DFT results

formula  symmetry  system  theory  remark  result
NbS<sub>2</sub>  -  two-dimensional (2D) nanosheet  r²SCAN  doubtful: it includes the strain energy of another functional's geometry  E<sub>form</sub> -1.18 eV/atom
VS<sub>2</sub>  I-42d  -  TPSS  -  largest single-site spin moment (m<sub>max</sub>) 1.142 μB